DFT results

Neutral niobium on the tellurium site in NbTeBr3 [No. 13] (40 atoms per supercell, pure elements as reference) was studied in r2SCAN+D3(BJ)-ATM (remark: doubtful: it includes the strain energy of another functional's geometry), where its E_f equals 0.64 eV.
A neutral missing sulfur atom (site 2 of 3) in a sheet of ReZrS4 (36 atoms per supercell, pure elements as reference) was studied in r2SCAN+SOC (remark: doubtful: it includes the strain energy of another functional's geometry), where its E_f equals 2.80 eV.
A neutral B interstitial in Ag6Zn6Sn [C2/m] (26-atom cell, from the pure elements) was studied in PET-OMat-S (machine-learned potential), where its E_f equals 2.17 eV.
A neutral missing titanium atom (13-fold site) in Ti3HfN [No. 31] (30 atoms per supercell, pure elements as reference) was studied in r²SCAN, where its E_f equals 3.09 eV.
The neutral hydrogen interstitial in InBaLiCl6 [No. 149] (27 atoms per supercell, pure elements as reference) was studied in SCAN+rVV10 (remark: doubtful: it includes the strain energy of another functional's geometry), where its E_f equals 1.67 eV.
Within GGA-PBEsol, a neutral missing chromium atom in CrCuS2 [No. 160] (28 atoms per supercell, pure elements as reference) is found to have an E_f of 1.81 eV.
A neutral missing scandium atom (14-fold site) in AgPd4Sc3 [No. 166] (32 atoms per supercell, pure elements as reference) was studied in MACE-MPA-0 (machine-learned potential), where its E_f equals 2.37 eV.
Within MACE-MPA-0 (machine-learned potential), a neutral missing barium atom (9-fold site) in Ba3SeO6 [No. 148] (30 atoms per supercell, pure elements as reference) is found to have an E_f of 6.32 eV.
Within PET-OMat-S (machine-learned potential), a neutral missing zinc atom in ZnCuY2As2O2 [No. 115] (32 atoms per supercell, pure elements as reference) is found to have an E_f of 1.51 eV.
Within PET-MAD-S 1.6 (machine-learned potential), neutral silver on the yttrium site in AgY3Ca3S8 [No. 166] (30 atoms per supercell, pure elements as reference) is found to have an E_f of 5.91 eV.
Within HSE, a neutral missing magnesium atom (next to 2 Ag, 5 La, 4 Mg and 1 Pt) in AgPtLa2Mg4 [No. 38] (32 atoms per supercell, pure elements as reference) (remark: doubtful: it includes the strain energy of another functional's geometry) is found to have an E_f of 1.53 eV.
A neutral native silver interstitial in Sn6Ag12Au [No. 148] (38 atoms per supercell, pure elements as reference) was studied in r2SCAN+rVV10 (remark: doubtful: it includes the strain energy of another functional's geometry), where its E_f equals -0.32 eV.
Within BEEF-vdW, a neutral missing polonium atom in ZnPo [No. 216] (polonium-rich, 32 atoms/cell) (remark: doubtful: it includes the strain energy of another functional's geometry) is found to have an E_f of 2.76 eV.
Within PET-OMat-S+D3(BJ) (machine-learned potential), a neutral native sodium interstitial in AgNaCl6 [No. 2] (32 atoms per supercell, pure elements as reference) is found to have an E_f of -3.61 eV.
A neutral Al vacancy (site 4 of 4) in Rh2Ni5Al7 [P2/m] (28-atom cell, from the pure elements) was studied in HSE (remark: doubtful: it includes the strain energy of another functional's geometry), where its E_f equals 2.78 eV.
A neutral missing tellurium atom (site 3 of 4) in Mo2NbSe2Te4 [No. 156] (36 atoms per supercell, pure elements as reference) was studied in HSE (remark: doubtful: it includes the strain energy of another functional's geometry), where its E_f equals 2.70 eV.
The neutral krypton interstitial in TlCaSbCl6 [No. 149] (27 atoms per supercell, pure elements as reference) was studied in LDA (remark: doubtful: it includes the strain energy of another functional's geometry), where its E_f equals 0.46 eV.
Within HSE, a neutral missing germanium atom (next to 10 Ni) in Ni6CoGe4 [No. 156] (33 atoms per supercell, pure elements as reference) (remark: doubtful: it includes the strain energy of another functional's geometry) is found to have an E_f of 2.07 eV.
Within GGA-PBEsol, a neutral missing silicon atom (site 1 of 3) in ordered Ge0.75Si0.25 [No. 143] (germanium-rich, 72 atoms/cell) (remark: doubtful) is found to have an E_f of 2.17 eV.
Within GGA-PBEsol, neutral titanium on the palladium site in PdIr2Ti3 [No. 123] (24 atoms per supercell, pure elements as reference) is found to have an E_f of 1.41 eV.
Within BEEF-vdW, neutral titanium on the scandium site (site 3 of 5) in In3TiSc12 [No. 123] (32 atoms per supercell, pure elements as reference) (remark: doubtful: it includes the strain energy of another functional's geometry) is found to have an E_f of 0.53 eV.
Within GGA-PBEsol, a neutral missing magnesium atom (site 5 of 5) in HfMg14Ca [No. 123] (32 atoms per supercell, pure elements as reference) is found to have an E_f of 1.07 eV.
Neutral indium on the tin site in SnInSr2 [No. 225] (32 atoms per supercell, pure elements as reference) was studied in HSE (remark: doubtful: it includes the strain energy of another functional's geometry), where its E_f equals 0.21 eV.
Within r²SCAN, a neutral H interstitial in Hf4NbN4 [I4/m] (36-atom cell, from the pure elements) is found to have an E_f of -0.49 eV.